First-principles data

Y3Ag2Al9 [Immm] | DFT-r2SCAN | average interband contribution to Im(ε) in the 800–2500 nm range: 41
ScAl2Sn [I4/mmm] | DFT-r2SCAN | average interband contribution to Im(ε) in the 800–2500 nm range: 31
Ba2Sc2Sb2S [I4/mmm] | r2SCAN+rVV10 | average interband contribution to Im(ε) in the 800–2500 nm range: 9.8
ScTa2Ru2 [Cmcm] | DFT-r2SCAN | average interband contribution to Im(ε) in the 800–2500 nm range: 35